Formula & Case & Functional & Remark & IAO partial charge on C in the ground state [e] \\
\hline
nitrided SiO$_2$ layer on (11$\bar{2}$0)-oriented 4H-SiC & added C atom (bonded to 4 C at 1.65 to 1.67 Å; 6.8 Å into the 4H-SiC from the interface) at C on Si's site (charge 0; 6.8 Å into the 4H-SiC from the interface) in a stack & HSE & one small model of the interface & 0.10 \\